{"formula": "Zr4TaC4 (zirconium tantalum carbide)", "sg": "I4/m", "case": "(100) face, d_slab = 14.5 Å", "xc": "DFT (r2SCAN)", "near-Fermi-level density of states (DOS, window half-width ≈ 0.2 eV) [states/eV per atom]": 0.457}
{"formula": "Ga2AlN2As", "sg": "Imm2", "xc": "vdW-DF-cx", "near-Fermi-level density of states (DOS, window half-width ≈ 0.2 eV) [states/eV per atom]": 0.096}